First-principles data

cubic zirconium monosilicide in No. 225
functional: DFT (r2SCAN)
calculated band gap: 0.00 eV
lab value: ZrSi (B27, Pnma): band gap = 0 eV (metallic, no gap)

1T-platinum diselenide, under biaxial strain of -3% in the (0001) plane
functional: PBE+D3(BJ)
remark: without LO-TO splitting
top optical phonon: 222 cm-1